Calculations on copper-site gallium in 3R-CuO₂Y (site fraction 1/13) with DD-r2SCANH yield a computed max. energy gap near E_F of 2.785 eV and a computed energy separation between the highest filled and lowest empty states of 2.785 eV. In the lab, undoped CuO2Y (phase not stated) shows an optical gap of 3.5 eV.
With HSE, we obtain for silver-site mercury in tetragonal AgCd₂InSe₄ (space group I-42m) (site fraction 1/4) a computed max. energy gap near E_F of 0.908 eV and a computed energy separation between the highest filled and lowest empty states of 0.000 eV.
With GGA-PBEsol, we obtain for a neutral Ag interstitial in AgInS2 (space group R3m) (28-atom cell) a computed max. energy gap near E_F of 0.327 eV and a computed energy separation between the highest filled and lowest empty states of 0.000 eV. In experiments on undoped AgInS2 (chalcopyrite, I-42d), the band gap is 1.9 eV (298 K, low-temperature form).
Calculations on monoclinic Ge₂MoRu (space group P2₁) with GGA-PBEsol yield a mean atomic volume of 14.6 Å³ per atom.
With r²SCAN, we obtain for CuSn4 (space group Ccce) a density of 7.460 g/cm3, a mean nearest-neighbor separation of 2.775 angstrom, an a-axis lattice constant of 6.318 angstrom, a lattice constant b of 12.01 angstrom, a unit cell dimension c of 6.318 angstrom and an average distance between Cu and its 8 nearest neighbours of 2.779 angstrom.
With HSEsol, we obtain for bismuth-site germanium (site 2 of 2) in monoclinic Bi₆LaY₅ (space group C2/m) (site fraction 1/18) an electronic density of states near the Fermi level (within about 0.4 eV) of 0.133 states/eV per atom.
Calculations on MoPt4 (space group I4/m) with MEAM (force field) yield a lowest zone-centre optic mode frequency (negative when imaginary) of 106.6 1/cm.
With r²SCAN, we obtain for the (101) surface of Rb2PoCl6 (space group I4/m) (6.0 Å film) an ionisation energy of 6.97 eV.